Calculated properties

DFT-PBE predicts that niccolite (NiAs) has a density of states within about 0.4 eV of the Fermi level of 0.610 states/eV per atom. rev-vdW-DF2 predicts that a neutral tin-on-selenium antisite defect (next to 3 Pt) in SnPtSe₄ (P-3m1) (supercell of 24 atoms) has a density of states within about 0.4 eV of the Fermi level of 0.296 states/eV per atom. rSCAN predicts that the (11-20) face of wurtzite AlSb (P6₃mc) (6.5 Å thick film) has an electron affinity of 4.53 eV. In experiments on AlSb (zincblende, F-43m), the electron affinity is 3.65 eV. PET-OMat-S (machine-learned potential) gives a neutral titanium-on-strontium antisite defect in cubic SrTiO₃ (Pm-3m) (40-site supercell, all Δμ = 0 relative to the elemental phases) a formation energy of 4.73 eV. MS2 gives Au₄CoCuSn₂ (I4mm) a density of states within about 0.4 eV of the Fermi level of 0.508 states/eV per atom, a spin polarisation near the Fermi level of -43.97 % and a largest spin moment on one atom of 1.840 μB. PBE0@PBE predicts that a neutral Al-on-Ga antisite (site 1 of 6) in InGa6AlN8 (Cm) (32-atom cell) has a theoretical widest gap near the Fermi level of 3.346 eV and a theoretical gap between filled and empty levels of 3.346 eV. DFT-PBE gives the (010) face of GeSi₃C (Cm) (7.1 Å thick film) (remark: doubtful: it includes the strain energy of another functional's geometry) a surface energy of 1.27 J/m2. LAK predicts that 4H-Ag (P63/mmc) (remark: doubtful) has a density of states within about 0.4 eV of the Fermi level of 0.256 states/eV per atom.